First-principles data

We ran r²SCAN+rVV10 on a (210)-oriented surface of CTh₃Tl (space group Pm-3m) and found that its E_vac − E_F is 3.09 eV. We ran DFT (r2SCAN) on the (102) surface of NdPt (space group Pnma) and found that its E_vac − E_F is 3.03 eV. When a (111)-oriented surface of AuRuSc₂ (space group Fm-3m) is calculated with r²SCAN+rVV10, the E_vac − E_F is 3.65 eV. We ran DFT (r2SCAN) on the (061) surface of NbWB (space group Cmcm) and found that its E_vac − E_F is 4.60 eV.